Calculated properties

1. KLaSiSe4 (P21), Bi substituting for Si, 1 in 4: HSE06 substitution energy E_sub 2.64 eV
2. Mo2GaC MAX phase (P63/mmc), F substituting for C, 1 in 8: HSE06 (remark: doubtful: it includes the strain energy of another functional's geometry) substitution energy E_sub 0.66 eV
3. NbWIr3Co3 (Amm2, No. 38), rhodium incorporated on the iridium sublattice (RhIr) (site 1 of 2), 1 in 12: SOGGA (remark: doubtful: it includes the strain energy of another functional's geometry) substitution energy E_sub 0.15 eV
4. Ti4Pt3NiGe4 (Amm2, No. 38), antimony incorporated on the germanium sublattice (SbGe) (next to 4 Pt), 1 in 8: PET-MAD-S 1.6 (machine-learned potential) substitution energy E_sub 0.31 eV
5. SrMgTiPt2 (I-4m2, No. 119), calcium incorporated on the magnesium sublattice (CaMg), 1 in 5: PET-MAD-S 1.6 (machine-learned potential) substitution energy E_sub 0.83 eV
6. Mo3VTe8 (P-6m2, No. 187), antimony incorporated on the tellurium sublattice (Sb_Te) (site 3 of 4), 1 in 24: HSE06 (remark: doubtful: it includes the strain energy of another functional's geometry) substitution energy E_sub 1.28 eV
7. A15 V3Pt (Pm-3n, No. 223), gallium incorporated on the platinum sublattice (Ga_Pt), 1 in 8: r2SCAN+rVV10 substitution energy E_sub 0.51 eV
8. Ti3TaC2N2 (R-3m), V substituting for Ta, 1 in 4: r2SCAN+SOC substitution energy E_sub 0.39 eV
9. Heusler FeCo2Ge (Fm-3m, No. 225), magnesium incorporated on the cobalt sublattice (MgCo), 1 in 16: r2SCAN substitution energy E_sub 1.78 eV
10. SrPt2Si (P3212, No. 153), calcium incorporated on the strontium sublattice (CaSr), 1 in 9: HSE06 substitution energy E_sub -0.07 eV
11. Ir2Pt (Cmcm, No. 63), cobalt incorporated on the platinum sublattice (CoPt), 1 in 12: PBEsol substitution energy E_sub -0.14 eV
12. Ba2MgAu3Ge4 (P-4m2, No. 115), gallium incorporated on the germanium sublattice (GaGe) (site 1 of 3), 1 in 16: r2SCAN substitution energy E_sub -0.34 eV